Simulation summary

Within HSE06 on r²SCAN geometries, a Ga atom (bonded to 4 O; 3.33 Å from the defect) at interstitial H (charge -1; as H on metal; nearest metals In at 1.9 Å, In at 2.0 Å, Zn at 3.3 Å, Zn at 3.3 Å and Ga at 3.3 Å) in InGaZnO4 in the amorphous phase (remark: such values missed their lab check; a learned potential made the glass; usually not the lowest form at this charge) is found to have a C_Q(⁷¹Ga) of 22.2 MHz.